First-principles data

| compound | space group | case | theory | remark | result |
|---|---|---|---|---|---|
| Ga6AlN7 | No. 119 | - | DFT (PBEsol) | - | shear modulus (Hill average) 107.3 GPa; Young's modulus (Hill average) 270.9 GPa; elastic constant C11 366.5 GPa; elastic constant C12 56.20 GPa |
| HfPt3Pd4 | No. 71 | - | SevenNet-l3i5 (machine-learned potential) | - | formation energy -0.55 eV per atom |
| PtAgCu3 | No. 107 | neutral H_i, calculated in a cell of 25 atoms | HSE06 hybrid DFT | doubtful | density of states within about 0.4 eV of the Fermi level 0.264 states/eV per atom |
| RbLiCdS2 | No. 12 | - | HSE06 hybrid DFT | - | shortest distance between two atoms 2.455 Å |
| PtV2Te6 | - | 2D form | DFT (PBEsol) | - | density of states within about 0.4 eV of the Fermi level 0.617 states/eV per atom; spin polarisation near the Fermi level -16.49 %; largest spin moment on one atom 0.588 μB |
| Mn2CoO6 | No. 12 | 2D form, N = 2 layers | HSEsol | not the ground state | magnetic moment 0.78 μB per atom |
| Mg3Ga | No. 221 | (111) facet, 7.5 Å thick layer | r2SCAN meta-GGA | - | density of states within about 0.2 eV of the Fermi level 0.345 states/eV per atom |
| NbRu3 | I4/mmm | (100) surface, 5.8 Å film | DFT-LDA | doubtful: it includes the strain energy of another functional's geometry | surface energy 3.27 J/m² |
| Ge2SbSe3 | No. 2 | neutral Sb_i, 36-atom simulation cell, with respect to the elemental phases | r²SCAN+rVV10 | - | formation energy 1.18 eV |
| RhCo | - | slab model of the (110) surface, ≈9-Å-thick layer, film plane {100} in the underlying cubic frame, outermost Co exchanged for Al | HISS | - | density of states within about 0.2 eV of the Fermi level 0.346 states/eV per atom; spin polarisation near the Fermi level -29.37 %; largest spin moment on one atom 2.445 μB |
| SrIrNiZn | No. 160 | - | SevenNet-0 (machine-learned potential) | - | shear modulus (Hill average) 25.53 GPa; Young's modulus (Hill average) 69.12 GPa; elastic constant C11 166.4 GPa; elastic constant C12 101.5 GPa; elastic constant C13 36.39 GPa; elastic constant C33 90.86 GPa |
| PtSnV2Se8 | No. 12 | 2D form, 1-layer | HSE06+D3(BJ) | - | ionization energy 5.96 eV |